Computed values

According to MVS, Cu<sub>8</sub>Ge (space group I4/mmm, no. 139) has a theoretical band gap of 0.0 eV. According to r2SCAN meta-GGA, SnCdS (space group P3m1, no. 156) (+2.4% biaxial strain in the (0001) plane) has a density of states within about 0.2 eV of the Fermi level of 0.304 states/eV per atom, a mean Fermi velocity of 6.634 10⁵ m/s, an energy relative to the unstrained cell of 3.109 meV/atom and a mean in-plane stress, positive in tension of 0.917 GPa. According to r2SCAN meta-GGA, Ga<sub>4</sub>NPAs<sub>2</sub> (space group C2, no. 5) has a theoretical band gap of 0.4 eV. At the r2SCAN meta-GGA level, Nb<sub>11</sub>Ti (space group Immm, no. 71) shows a density of states within about 0.4 eV of the Fermi level of 1.395 states/eV per atom. According to HSE06 hybrid DFT, Li<sub>2</sub>HSbS<sub>4</sub> (space group P1, no. 1) has a density of 2.535 g/cm³, a mean distance to the nearest neighbour of 2.095 Å, a lattice constant a of 5.542 Å, a lattice constant b of 5.588 Å, a lattice constant c of 6.749 Å and a mean distance from the Sb site to its 4 nearest neighbours of 2.348 Å. According to PET-OMat-S (machine-learned potential), CdPdMnTi (space group Pmmm, no. 47) (-1.5% biaxial strain in the (010) plane) (remark: doubtful: it relaxed to a cell whose proportions differ from the given one's by over 8%) has a volume of 16 Å³/atom. At the GW (G0W0 from r2SCAN) level, Pb2YSbO6 (space group Fm-3m) shows an onset of strong absorption (10 per μm) of 3.936 eV, a reflectance at 589 nm of 17.78 %, a refractive index at 589 nm of 2.458, an extinction coefficient at 589 nm of 0.000, a refractive index at 193 nm of 2.152 and an extinction coefficient at 193 nm of 1.724. At the r2SCAN meta-GGA level, Ni<sub>4</sub>Co<sub>3</sub>Fe<sub>3</sub> (space group P3m1, no. 156) (remark: doubtful: it includes the strain energy of another functional's geometry) shows an energy of formation of 0.0 eV/atom. According to r2SCAN meta-GGA, CuCoAlIr (space group P3m1, no. 156) has a theoretical band gap of 0.0 eV. According to HSE06+D3, C<sub>4</sub>H<sub>10</sub>N<sub>4</sub>O<sub>2</sub> (space group P2<sub>1</sub>/c, no. 14) (+5.4% shear strain between [010] and [001]) has a theoretical band gap of 5.7 eV. According to MS2, wurtzite gallium monoarsenide (+1.5% biaxial strain in the (11-20) plane) has a hole mass (harmonic mean over directions) of 0.106 m_e. In the lab, unstrained GaAs (F-43m) shows a hole mass of 0.51 m_e (300 K). At the r2SCAN meta-GGA level, Zr4CuNi (space group I422) shows a volume of 19 Å³/atom.